DFT results

Calculations on monoclinic Cs6RbKAg4P4 in Cm with HSE06 yield a computed band-gap energy of 1.6 eV.